Computed values

[r²SCAN-D4//ωB97X-D3(BJ)] gas-phase dissociative ionization e⁻ + AlMe(NHtBu) → AlMe⁺ + NHtBu + 2 e⁻ (remark: not checked against measurements): thermochemical threshold at 0 K = 10.40 eV
[B2GP-PLYP-D3(BJ)//ωB97X-D3(BJ)] gas-phase dissociative electron attachment e⁻ + SiF3(OSiMe3) → SiF2(OSiMe3)⁻ + F (remark: not checked against measurements): thermochemical threshold at 0 K = 5.02 eV
[CCSD(T)//ωB97X-D3(BJ)] the gas-phase dissociative electron attachment e⁻ + AsH2(OiPr) → AsH2⁻ + OiPr (remark: not checked against measurements): thermochemical threshold at 0 K = 1.70 eV
[ωB97M-V//ωB97X-D3(BJ)] NbS⁻ formation by electron attachment to gas-phase NbS2 with loss of a neutral sulfur atom (remark: not checked against measurements; a ground state's spin is unsure; spin-contaminated): thermochemical threshold at 0 K = 3.60 eV
[r²SCAN-D4//ωB97X-D3(BJ)] the gas-phase dissociative electron attachment e⁻ + SiH2ClI → SiH2I⁻ + Cl (remark: not checked against measurements): thermochemical threshold at 0 K = 2.46 eV
[PBE0-D3(BJ)//ωB97X-D3(BJ)] the gas-phase dissociative ionization e⁻ + Mg(EtCp) → Mg + EtCp⁺ + 2 e⁻ (remark: not checked against measurements; a ground state's spin is unsure): thermochemical threshold at 0 K = 9.69 eV
[r²SCAN-D4//ωB97X-D3(BJ)] gas-phase dissociative electron attachment e⁻ + GeMe3(Me-amd) → GeMe3⁻ + Me-amd, Me-amd: N,N'-dimethylacetamidinato (remark: not checked against measurements): thermochemical threshold at 0 K = 1.97 eV
[B2GP-PLYP-D3(BJ)//ωB97X-D3(BJ)] gas-phase dissociative ionization e⁻ + HiPr-amd → CH3CHNHC(CH3)NCH(CH3)2 + CH3⁺ + 2 e⁻, parent molecule: N,N'-diisopropylacetamidine (remark: this method's mean absolute error is over its lab check's limit): thermochemical threshold at 0 K = 13.17 eV
[B2GP-PLYP-D3(BJ)//ωB97X-D3(BJ)] gas-phase EI fragmentation pathway C6HF5 + e⁻ → C6F5 + H⁺ + 2e⁻, parent molecule: pentafluorobenzene (remark: this method's mean absolute error is over its lab check's limit): thermochemical threshold at 0 K = 18.64 eV
[CCSD(T)//ωB97X-D3(BJ)] reaction ReS(g) + e⁻ → Re⁺(g) + S⁻(g) + e⁻ (remark: not checked against measurements; a ground state's spin is unsure): thermochemical threshold at 0 K = 9.27 eV
[ωB97M-V//ωB97X-D3(BJ)] gas-phase ion-pair formation e⁻ + RuCpH → RuCp⁺ + H⁻ + e⁻ (remark: not checked against measurements): thermochemical threshold at 0 K = 8.13 eV
[r²SCAN-D4//ωB97X-D3(BJ)] gas-phase dissociative electron attachment e⁻ + SiMe2Cl → SiMeCl + CH3⁻ (remark: not checked against measurements): thermochemical threshold at 0 K = 2.64 eV